| Formula | Symmetry | Theory | Static k value |
|---|---|---|---|
| Na2CdSnS4 | Pmn2_1, no. 31 | r²SCAN+rVV10 | 6.8 |
| MnV5O12 | P1, no. 1 | r²SCAN+U, with HSE06's ε∞ | 147.4 |
| CmTiMoO6 | Pna21 | r²SCAN+U, with HSE06's ε∞ | 49.0 |
| LiNbMoO6 | R3, no. 146 | r²SCANh | 19.2 |
| BeGaAsTe | Pmn21 | r²SCAN+rVV10 | 10.8 |
| LuZn3Hf3F21 | P4212 | PBE0 | 6.6 |
| Si4C3 | I213 | r²SCANh | 10.9 |
| Gd3ScO6 | Cmc21 | r²SCAN, with HSE06's ε∞ | 16.9 |
| MgSiAs2 | Pna2_1, no. 33 | r²SCANh | 10.2 |
| ScAlN2 | Pna21 | r²SCAN | 11.9 |
| Sr(ClO3)2 | P2_1, no. 4 | r²SCAN | 5.6 |
| CaGe3Se4 | R3m | B3LYP | 29.0 |
| Sc2Si4O11 | P-1, no. 2 | r²SCAN | 8.7 |
| Cd2Hf7O16 | R-3, no. 148 | r²SCAN | 25.2 |